Computed values

* H/Si(100)-(2×1) at 1 ML coverage (one H on each dimerized Si), band of the umbrella of CH3 bonded to C (4 modes per cell) at the reacting site after the step Si-H* + Ir(acac)3 → Si-Ir(acac)2* + Hacac, cell covering 1.2 square nanometres: r²SCAN+rVV10 (remark: not checked against measurements; the product may have lower forms) infrared intensity (per cell, field normal to the surface) 1.2 km/mol
* pristine hexagonal La2O3(0001), band of the symmetric C-H stretch of CH3 bonded to Si (3 modes per cell) at the reacting site after the step SiMe3(NMe2) → SiMe3* + NMe2*, cell covering 1.2 square nanometres: DFT (PBEsol) (remark: not checked against measurements; the product may have lower forms; rough, from few k-points) infrared intensity (per cell, summed over both in-plane directions) 19 km/mol
* alpha-cristobalite SiO2 (101) surface carrying 4.9 × 10¹⁴ single silanols/cm², band of the Si-O stretch of OH bonded to Si (mixed with the motion of the slab's own bonds; bend of OH bonded to Si; the higher in wavenumber of 2 such; 6 modes per cell) at the reacting site before the step O-MoOCl3* + NH3 → O-MoOCl2(NH2)* + HCl (earlier: MoOCl4 binds at O-H and loses Cl as HCl), cell covering 1.6 square nanometres: DFT (PBEsol) (remark: not checked against measurements; rough, from few k-points) infrared intensity (per cell, summed over both in-plane directions) 530 km/mol
* bare molybdenum (110) substrate, band of the antisymmetric N-C stretch of CH3 bonded to N (mixed with the rock of CH3 bonded to N; one mode per cell) at the reacting site before the step NMe2* → MeN=CH2* + H* (earlier: NMe2 is adsorbed alone), cell covering 1.1 square nanometres: rev-vdW-DF2 (remark: not checked against measurements) infrared intensity (per cell, field normal to the surface) 0.0 km/mol
* amorphous InGaZnO4 slab bearing 6.9 OH per square nanometer of surface, band of the O-H stretch of OH bonded to Ga (one mode per cell) at the reacting site after the step O-MoO2Cl* + H2O → O-MoO2(OH)* + HCl (earlier: MoO2Cl2 binds at O-H and loses Cl as HCl), cell covering 1.2 square nanometres: rev-vdW-DF2 (remark: not checked against measurements; one small patch, and a learned potential made the glass; the product may have lower forms) infrared intensity (per cell, field normal to the surface) 11 km/mol
* (0001)-oriented SiC (4H polytype) with one OH bonded to each uppermost silicon atom, band of the O-H stretch of weakly hydrogen-bonded OH bonded to Mo and Si (2 modes per cell) at the reacting site after the step O-H* + MoO2Cl2 → O-MoO2Cl* + HCl, cell covering 1.0 square nanometres: DFT (PBEsol) (remark: not checked against measurements; an idealized termination; the product may have lower forms) infrared intensity (per cell, field normal to the surface) 11 km/mol
* pristine m-HfO2(-111) surface, band of the skeletal bend at Si bonded to two C, N and O (mixed with the skeletal bend at Hf bonded to N and six O; the lower in wavenumber of 2 such; one mode per cell) at the reacting site after the step SiMe2(NMe2)2 → SiMe2(NMe2)* + NMe2*, cell covering 1.3 square nanometres: DFT (PBEsol) (remark: not checked against measurements; the product may have lower forms; less sure, as it couples to atoms that were held) infrared intensity (per cell, field normal to the surface) 0.2 km/mol
* bare Ru(0001), band of the bend of CH bonded to two C and Ru (mixed with the bend of CH bonded to two C; skeletal bend at CH bonded to two C and Ru; the 5th highest in wavenumber of 6 such; 2 modes per cell) at the reacting site before the step C5H5* + H* → CpH (earlier: CpH dissociates at a bond to H), 1.0 nm² cell: r²SCAN+rVV10 (remark: not checked against measurements) infrared intensity (per cell, field normal to the surface) 8.5 km/mol
* OH/H-terminated AlN(10-10) (one OH on each surface Al, one H on each surface N), band of the O-H stretch of hydrogen-bonded OH bonded to Al (one mode per cell) at the reacting site after the step O-H* + SiMe3(NMe2) → O-SiMe3* + HNMe2, cell covering 0.9 square nanometres: r²SCAN+rVV10 (remark: not checked against measurements; the product may have lower forms) infrared intensity (per cell, field normal to the surface) 4.8 km/mol
* (10-10) surface of β-Si3N4 bearing 4.5 NH2 and 4.5 NH per square nanometer, band of the N-H stretch of weakly hydrogen-bonded NH bonded to two Si (3 modes per cell) at the reacting site after the step N-H* + HfCl4 → N-HfCl3* + HCl, cell covering 1.3 square nanometres: DFT (PBEsol) (remark: not checked against measurements; the product may have lower forms) infrared intensity (per cell, field normal to the surface) 150 km/mol
* surface-hydroxylated α-Al2O3(0001) with bridge-bonded OH at an areal density of 15.3 nm⁻², band of the symmetric Si-O stretch of O bonded to C and Si (the lower in wavenumber of 2 such; one mode per cell) at the reacting site after the step O-H* + SiPh(OMe)3 → O-SiPh(OMe)2* + MeOH, cell covering 1.4 square nanometres: rev-vdW-DF2 (remark: not checked against measurements; the product may have lower forms) infrared intensity (per cell, field normal to the surface) 0.7 km/mol
* In0.5Ga0.5P(001)-(2×2) surface covered by H, band of the P-H stretch of PH bonded to Ga, In and P (one mode per cell) at the reacting site before the step Zn(CH3)2(g) + H* → ZnCH3* + CH4(g) (at a surface P atom; with one H on each dimer), cell covering 1.3 square nanometres: DFT (PBEsol) (remark: not checked against measurements; rough, from few k-points) infrared intensity (per cell, summed over both in-plane directions) 3.5 km/mol
* hydroxylated tetragonal SrTiO3(001), SrO-ended, with 3.3 OH that bridge two Sr and 3.3 lattice OH per nm², band of the Ti-O stretch of OH bonded to two Sr and Ti (mixed with the symmetric Sr-O stretch of OH bonded to two Sr and Ti; skeletal bend at OH bonded to two Sr and Ti; 3 modes per cell), cell covering 1.2 square nanometres: DFT (PBEsol) (remark: not checked against measurements; the real surface's full reconstruction is left out; less sure, as it couples to atoms that were held) infrared intensity (per cell, field normal to the surface) 3.5 km/mol
* ZB ZnS(110) at a coverage of 1 H2S per top-layer Zn (2/3 as H2S*, 1/3 as SH* + H*), band of the bend of SH bonded to Hf and Zn (the 3rd highest in wavenumber of 4 such; one mode per cell) at the reacting site after the step S-H* + HfCl4 → S-HfCl3* + HCl, cell covering 1.2 square nanometres: DFT (PBEsol) (remark: not checked against measurements; the product may have lower forms) infrared intensity (per cell, field normal to the surface) 0.2 km/mol
* W(110) with a (2×1) half-layer of O in threefold hollows, band of the W-O stretch of O bonded to Hf and three W (the 3rd highest in wavenumber of 3 such; one mode per cell) at the reacting site after the step HfCl4 → HfCl3* + Cl*, cell covering 1.1 square nanometres: DFT (PBEsol) (remark: not checked against measurements; the product may have lower forms) infrared intensity (per cell, field normal to the surface) 0.1 km/mol
* bare Ge(001) slab with the (2×1) reconstruction, band of the bend of GeH bonded to B and two Ge (mixed with the rock of BH2 bonded to two Ge; the higher in wavenumber of 2 such; one mode per cell) at the reacting site after the step BH3(g) → BH2* + H* (at the two atoms of one dimer (bare Ge and bare Ge)), cell covering 2.6 square nanometres: rev-vdW-DF2 (remark: not checked against measurements; other bonds also changed, which the equation doesn't show; the product may have lower forms) infrared intensity (per cell, field normal to the surface) 0.0 km/mol